When VNpKO₆ (C2) is calculated with DFT (r2SCAN), the magnetisation is 0.074 T.
We ran DFT (r2SCAN) on Rb2Pu3ZrO12 (Cm) and found that its magnetisation is 0.22 T.
We ran DFT (r2SCAN) on Fe₄ZrSc (F4̄3m) and found that its magnetisation is 0.92 T and its spin polarisation at Fermi level is -19 %.
When CoTaTi (Fmmm) is calculated with DFT (r2SCAN), the magnetisation is 0.052 T and the spin polarisation at Fermi level is -10 %.
We ran DFT (r2SCAN) on ordered Ba₀.₃Sr₀.₆Ca₀.₁ (P2₁/m) and found that its magnetisation is 0.003 T.
We ran DFT (r2SCAN) on Rh₃Co₄ (I4/mmm) and found that its magnetisation is 1.40 T and its spin polarisation at Fermi level is -58 %.
When PuSrN₂ (P6₃/mmc) is calculated with DFT (r2SCAN), the magnetisation is 0.71 T.
When Pa2IBr8 (C2/m) is calculated with r2SCAN+rVV10, the magnetisation is 0.026 T.